First-principles data

With HSE06, we obtain for an O vacancy with 2 N in place of 2 O beside it near the interface of amorphous SiO2 on amorphous InGaZnO4 (3.3 Å into the amorphous InGaZnO4 from interface 1) (remark: one site in one model; a metastable level; the glass itself may hold the carrier; includes a wider rearrangement of the stack; this method missed its lab check) a (+2/+1) charge transition level above the VBM of amorphous InGaZnO4 of 2.20 eV.